{"compound": "KCuZrS3", "space_group": "Cmcm, #63", "method": "phonons at Γ and the response to a field (r2SCAN)", "static relative permittivity supplied to AMSET": 35.7, "effective polar optical phonon energy [meV]": 31}